Simulation summary

LAK on r2SCAN geometries predicts that an O atom (bonded to 3 In; 1.67 Å from the defect) at interstitial H (charge +1; as a hydroxyl; nearest metals In at 2.3 Å, In at 2.6 Å, In at 2.7 Å, In at 2.7 Å and Ga at 3.0 Å) in amorphous In-Ga-O with In:Ga = 2:1 (remark: such values missed their lab check; a learned potential made the glass) has a quadrupole coupling C_Q of ¹⁷O of 4.10 MHz.
ωB97M-V/C-PCM//B3LYP-D4 gives aqueous acidic Si–N hydrolysis in a silicon nitride cluster model (ring Si(NH2)2NH(SiH2NH)3, site Si(NH2)2-NH, acid H3O⁺) (microsolvated by 3 extra waters, 1 mol/L etchant, associative route) (remark: this method missed its lab check) a Gibbs energy of the third intermediate relative to the separated reactants (adduct, 25 °C) of -43.5 kJ/mol, a Gibbs energy of the fourth intermediate relative to the separated reactants (adduct, 25 °C) of -44.0 kJ/mol, a Gibbs energy of the fourth transition state relative to the separated reactants (Si-N breaks, 25 °C) of -34.0 kJ/mol and a Gibbs energy of the product complex relative to the separated reactants (25 °C) of -107.8 kJ/mol.
r2SCAN+rVV10 on r2SCAN geometries gives the recoil ejection of F from the surface of F-modified H-Si(110) (originally one H on each top Si, 7.2 F/nm² in place of H) (F atom 0.03 Å below the topmost atom, with 1 F-Si bond to the surface, recoil along the outward surface normal, 1.25 nm² cell, 0 K) (remark: the same calculation in r2SCAN missed its lab check on differences between elements' cohesive energies) a frozen-atom removal energy (to take neutral F far away with every atom frozen) of 5.71 eV.
r2SCAN ΔSCF on r2SCAN+rVV10 geometries gives a Cl atom (in Cl3Si; bonded to Si, and to Hf of the surface; one of 2 alike) of reacted SiCl4 (split into Cl3Si (on Hf and O) and Cl (with no bond to the surface)) on (-111) face of monoclinic-phase HfO2 hydroxylated to 2.3 terminal and 2.3 bridging OH nm⁻² with 2.3 coadsorbed H2O nm⁻² (0.76 nm⁻² coverage) (remark: its lab check passed, but had no case like this; other products may be lower) a core-level Cl 2p3/2 binding energy (from the vacuum level of the adsorbate-free surface, calibrated to one measured line) of 204.11 eV.